DFT results

Task: estimate the DFT (r2SCAN) result for orthorhombic strontium oxide SrO2 (Pnma, No. 62).
Answer: average longitudinal optical (LO) phonon energy 47 meV